crystal, space group, case, theory, remark, result
LaTe(100) (Fm-3m) on a Cu2ZnGeSe4(001) (I-42m) substrate, -, -, r²SCAN+rVV10, this method failed a lab check: work of separation, ideal work of separation (W_sep) 1.49 J/m²
K2Te(111) (Fm-3m)/CaSO4(010) (Cmcm) heterojunction, -, -, r²SCAN+rVV10 with HSE06 band edges, -, VBM of K2Te relative to CaSO4 4.07 eV; CBM of K2Te relative to CaSO4 -1.37 eV
1L-SnS/1L-TiNBr, -, -, r²SCAN+rVV10 with HSE06 band edges, "unreliable, as it has next to no gap", CBM of SnS relative to TiNBr 1.60 eV
RbYS2(0001) (R-3m) on a MoTe2(0001) (P6_3/mmc) substrate, -, -, r²SCAN+rVV10, -, ideal work of separation (W_sep) 0.215 J/m²; closest atomic contact across the interface 3.66 angstrom; dipole potential step across the interface -2.15 eV
P-3m1 Ge2As2Te5(0001) on Fd-3m Ge(111), -, -, r²SCAN+rVV10 with HSE06 band edges, -, VBM of Ge2As2Te5 relative to Ge -0.242 eV; CBM of Ge2As2Te5 relative to Ge -0.461 eV
"BN(110) (F-43m) on a LaAlO3(100) (Pm-3m) substrate, coincidence cell 2", -, -, r²SCAN+rVV10, -, ideal work of separation (W_sep) 1.90 J/m²; closest atomic contact across the interface 1.60 angstrom; dipole potential step across the interface 2.23 eV
Ta2Se3(10-1) (P2_1/m)/BaTiO3(010) (Amm2) contact, -, -, r²SCAN+rVV10 with HSE06 band edges, this method failed a lab check: a barrier's change between two metals on one substrate, Schottky barrier Φn 0.195 eV; Schottky barrier Φp 3.32 eV
MgGeN2(010) (Pna2_1) on an Al6Ge5(10-11) (R-3c) substrate, -, -, r²SCAN+rVV10, -, closest atomic contact across the interface 1.85 angstrom; dipole potential step across the interface -0.737 eV
P-4m2 HgCdTe2(001) [zincblende (100)] on Immm Na2PtO2(010), -, -, r²SCAN+rVV10, -, ideal work of separation (W_sep) 0.516 J/m²; closest atomic contact across the interface 2.49 angstrom; dipole potential step across the interface 0.670 eV
Hf3GeO8, I-42m, (112) surface, r²SCAN, -, E_surf 1.5 J/m²
Ni(111) coating on ThO2(111), -, -, r²SCAN+rVV10 with HSE06 band edges, -, Schottky barrier Φn 2.72 eV
F-43m BN(110) on P-4m2 CdZnTe2(100) [zincblende (110)], -, -, r²SCAN+rVV10 with HSE06 band edges, -, VBM of BN relative to CdZnTe2 -2.30 eV; CBM of BN relative to CdZnTe2 1.97 eV